Computed values

Crystal	Case	Theory	Remark	Result
P4/nmm SnO(001) covered by P2₁/m Bi₂In₄S₉(001)	-	r²SCAN+rVV10	-	ideal work of separation 0.39 J/m²; shortest distance across the interface 3.09 angstrom; interface dipole Δ 0.89 eV
a-HfO₂–crystalline Tc interface, with 4.5 O/nm² at the interface	-	r²SCAN with HSE06 band edges	a learned potential made the glass; doubtful	Schottky barrier to the valence band 3.432 eV
P4̄m2 AlInP₂(100) [zincblende (110)] on I4̄2d CuAlSe₂(110)	-	r²SCAN+rVV10	not checked against measurements	E_v(AlInP₂) - E_v(CuAlSe₂) -0.25 eV; E_c(AlInP₂) - E_c(CuAlSe₂) 0.04 eV
Sb_Si substitutional impurity at the WSi₂(110)∥Si(111) interface	incorporated dose: 1.95x10^14 at/cm2	DFT (r2SCAN)	a nearly equal site gives another shift; the contact is strongly strained; an idealized interface; this method failed its lab check	solute segregation energy ΔE_seg referenced to a bulk-like site in Si -0.63 eV; interface segregation energy with respect to a bulk-like site in WSi₂ -2.71 eV; partitioning energy (bulk WSi₂ minus bulk Si) 2.08 eV
F4̄3m GaSb(110) covered by P2₁/c SrNb₂O₆(010)	-	r²SCAN+rVV10	-	ideal work of separation 0.40 J/m²; shortest distance across the interface 1.97 angstrom; interface dipole Δ -0.65 eV
Fe-on-Ga or Fe-on-In substitutional defect at the interface of In₀.₅Ga₀.₅As on (001) InP	incorporated dose: 1.43x10^14 at/cm2	hybrid DFT (HSE06)	-	energy difference ΔE (In site in the bulk-like region of InP minus main interfacial site) 0.03 eV; energy relative to the main interface site (In site, third atomic layer of InP) 0.00 eV; ΔE vs. main interface site (In site, InP atomic layer 1) 0.02 eV; energy difference ΔE (Ga site in the bulk-like region of In₀.₅Ga₀.₅As minus main interfacial site) 0.07 eV
Pm3̄m RuAl(110) covered by Fd3̄m La₂Zr₂O₇(110)	-	r²SCAN+rVV10	an idealized interface; this method failed its lab check	inverse areal capacitance of the interface with ions held fixed 2.6 m²/F; EOT increase with ions held fixed 0.9 angstrom
F-43m CdTe(110) on Fm-3m Rb2Se(110)	-	r²SCAN+rVV10 with HSE06 band edges	-	E_v(CdTe) - E_v(Rb₂Se) 0.66 eV; E_c(CdTe) - E_c(Rb₂Se) -0.68 eV
stack of two NbCoTe₄ monolayers	-	r²SCAN+rVV10	this method failed a lab check: work of separation	W_sep 0.359 J/m²
a-GaO₀.₉₁N₀.₃₉ deposited on 4H-SiC	-	dielectric-dependent PBE0	a learned potential made the glass	calculated insulator band gap 3.331 eV
Fd-3m YRh2(100) on P42/nmc ZrO2(001)	-	r²SCAN+rVV10	-	shortest distance across the interface 2.19 angstrom; interface dipole Δ -0.09 eV
junction between Cd₀.₀₆₂₅Zn₀.₉₃₇₅Te and Mg₀.₉₃₇₅Cd₀.₀₆₂₅Se on a (001) InP substrate	-	HSE06 with spin–orbit coupling	-	E_c(Mg0.9375Cd0.0625Se) - E_c(Cd0.0625Zn0.9375Te) -0.475 eV; E_v(Cd0.0625Zn0.9375Te) - E_v(Mg0.9375Cd0.0625Se) 1.867 eV; calculated bandgap of Cd0.0625Zn0.9375Te 1.930 eV; calculated bandgap of Mg0.9375Cd0.0625Se 3.323 eV
α-Ga₂O₃(112̄0) covered by Rh₂Si	-	r²SCAN with HSE06 band edges	this method failed its lab check	Schottky barrier to the conduction band 0.80 eV; Schottky barrier to the valence band 3.82 eV
Cr(110) on AlF3(01−12) (rhombohedral trifluoride structure)	-	r²SCAN+rVV10	this method failed a lab check: a work of adhesion's change between two substrates	ideal work of separation 0.82 J/m²; adhesion work (no more than twice the surface energy of the metal) 0.82 J/m²; wetting angle 138 °
Cmce P(010) covered by P6₃/m AcBr₃(101̄0)	-	r²SCAN+rVV10	-	ideal work of separation 0.16 J/m²; shortest distance across the interface 3.30 angstrom; interface dipole Δ 0.09 eV
amorphous Sn0.8Lu0.2O1.9 on 4H-SiC	-	r²SCAN with hybrid band edges	a learned potential made the glass	valence band offset (VBO, barrier for holes) 2.004 eV
a-Al₂O₃–RhZr interface	-	r²SCAN with HSE06 band edges	a learned potential made the glass; doubtful	Schottky barrier to the valence band 4.554 eV
R3m InSe(0001) covered by R3̄m LiPb(112̄0)	-	r²SCAN+rVV10	this method failed a lab check: work of separation	ideal work of separation 0.39 J/m²
P6/mmm FeSn(101̄0) covered by Pbcn W₂C(010)	-	r²SCAN+rVV10	-	ideal work of separation 3.63 J/m²; shortest distance across the interface 2.04 angstrom; contact potential difference (CPD) 0.52 eV
O-terminated diamond(111) covered by Ti₂Pd₃	-	DFT (r2SCAN)	-	interfacial energy -6.21 J/m²
AlSb(001) covered by ScAs	-	r²SCAN with HSE06 band edges	this method failed a lab check: a barrier's change between two contacts on one III–V crystal; this method failed a lab check: a barrier's change between two nitrides or other such compounds on Si or Ge	Schottky barrier to the conduction band 0.49 eV; Schottky barrier to the valence band 1.08 eV
R3̄m Ba₂NF(0001) on P6₃/mmc Zr₂N₂S(0001)	-	r²SCAN+rVV10 with HSE06 band edges	-	E_v(Ba₂NF) - E_v(Zr₂N₂S) 0.66 eV; E_c(Ba₂NF) - E_c(Zr₂N₂S) 1.06 eV
P4̄2₁c Pd₄Se(001) covered by I4/mmm WSi₂(001)	-	r²SCAN+rVV10	-	ideal work of separation 4.59 J/m²; shortest distance across the interface 2.25 angstrom; contact potential difference (CPD) -0.17 eV
P63/mmc Tl(10-10) on P-4m2 Si3Ge(210) [diamond structure (310)]	-	r²SCAN+rVV10 with HSE06 band edges	this method failed a lab check: a barrier's change between two metals on one substrate	Schottky barrier to the conduction band 0.59 eV; Schottky barrier to the valence band 0.24 eV